First-principles data

Ag3 Au1 Pd4 [R-3m, #166] was studied in r2SCAN+rVV10 (remark: doubtful: it includes the strain energy of another functional's geometry), where its ΔH_mix relative to PdAg (R-3m) and PdAu (R-3m) equals -14.60 meV atom⁻¹.

Within LDA, Pd2AgAu [P2/m] (remark: doubtful: it includes the strain energy of another functional's geometry) is found to have a ΔH_mix relative to PdAg (R-3m) and PdAu (R-3m) of -14.92 meV atom⁻¹.